Simulation summary

compound & space group & system & theory & remark & result \\
\hline
AgCuCdSiTe$_4$ & I$\bar{4}$ & ε$_{biax}$ = +2% in the (110) plane & PBEsol & - & lowest optical phonon at the zone centre (negative if imaginary) 34.53 cm⁻¹ \\
BaCu$_2$Se$_2$ & I4/mmm & - & r2SCAN & - & formation energy -1.02 eV/atom \\
Cd$_2$Ag$_3$ & Immm & - & SevenNet-l3i5 (machine-learned potential) & - & bulk modulus 75 GPa \\
ordered In$_{0.75}$Ga$_{0.25}$Te$_{0.25}$S$_{0.75}$ & Pm & +1.5% equibiaxial strain in (001), other strain components zero & PBEsol & - & energy relative to the unstrained cell 2.353 meV/atom; mean in-plane stress, positive in tension 0.979 GPa \\
Mo$_4$InC$_2$As & P$\bar{6}$m2 & same cell size and shape as V$_4$InC$_2$As & HSE12s & - & density of states within about 0.2 eV of the Fermi level 0.431 states/eV per atom \\
CdI2-type PdTe$_2$ & - & -2.25% [0001] uniaxial strain, lateral dimensions fixed & AM05 & - & density of states within about 0.2 eV of the Fermi level 0.491 states/eV per atom; mean Fermi velocity 6.942 10⁵ m/s; energy relative to the unstrained cell 3.376 meV/atom; uniaxial stress, positive in tension -1.951 GPa \\
Mg2ZnN2 & I4/mmm & -2.4% biaxial strain in the (100) plane & LDA & - & energy relative to the unstrained cell 15.97 meV/atom; mean in-plane stress, positive in tension -9.605 GPa \\
CaYCu$_2$Ge$_2$ & P$\bar{3}$m1 & - & r2SCAN & doubtful: it relaxed to a cell whose proportions differ from the given one's by over 8% & bulk modulus 75 GPa \\